DFT results

We ran HSE06 on silicon diiodide (SiI2) (space group R-3) and found that its theoretical smallest direct gap is 3.07 eV.
We ran r²SCAN+rVV10 on the MoAgAsS (021) surface (space group Pmn2_1) and found that its surface energy per unit area is 1.2 J m⁻².
When Rb7K2Pt2C4I5 (space group P21/m) is calculated with HSE06, the theoretical smallest direct gap is 1.63 eV.
We ran the learned potential PET-MAD, at its own relaxed structure and not DFT's on TaGa2 (space group Cmmm) and found that its equilibrium volume predicted by a machine-learned interatomic potential is 16.04 Å3/atom, its formation energy from a machine learning potential at its own optimized geometries is -0.186 eV atom⁻¹ and its energy relative to competing phases from a machine-learning potential at its own optimized geometries is 97 meV atom⁻¹.
We ran r²SCAN+U on MgHgNi2O4 (space group P-3m1) and found that its density is 7.73 g/cm^3 and its energy above the lowest-energy combination of other phases is 31 meV atom⁻¹.
We ran r²SCAN+U+rVV10 on KMnCl3 (space group Pnma) and found that its max. atomic moment is 4.47 μB, its saturation magnetisation μ_0M_s is 0.00 T and its E(lowest non-FM order) − E(FM) is -34 meV per magnetic atom. Experiment gives it an ordered moment of 3.78 μB (orthorhombic, for Mn, 1.4 K).
When Ca2PdRhF8 (space group C2/m) is calculated with HSE06, the formation energy is -2.7 eV atom⁻¹.
When Mn2Ga2Sn3Si2 (space group I4/mmm) is calculated with r2SCAN, the shear elastic modulus is 42 GPa and the Young's modulus is 109 GPa.
We ran r²SCAN+rVV10 on Cr2GeTe3 (space group P21/m) (remark: the magnetic order is undecided) and found that its max. atomic moment is 3.61 μB, its saturation magnetisation μ_0M_s is 0.53 T, its abs((N_↑ − N_↓)/(N_↑ + N_↓)) at E_F is 75 % and its E(lowest non-FM order) − E(FM) is 3 meV per magnetic atom.
We ran r2SCAN on CrFe2P3 (space group P21/c) and found that its max. atomic moment is 1.91 μB, its saturation magnetisation μ_0M_s is 0.00 T, its abs((N_↑ − N_↓)/(N_↑ + N_↓)) at E_F is 0.00 % and its E(lowest non-FM order) − E(FM) is -26 meV per magnetic atom.
We ran r²SCAN+U on molybdenum(V) oxide (Mo2O5) (space group Pnna) and found that its average volume per atom is 20 Å3/atom.
We ran a learned potential, on a structure that the potential relaxed and DFT didn't on Ta2Cu (space group Pnma) and found that its volume of the MLFF-optimized structure without DFT optimization is 15.95 Å3/atom, its ΔE_f with both energy and relaxation from an ML potential instead of DFT is 0.159 eV atom⁻¹ and its MLIP energy above competing phases (MLIP-relaxed structure, no DFT relaxation) is 159 meV atom⁻¹.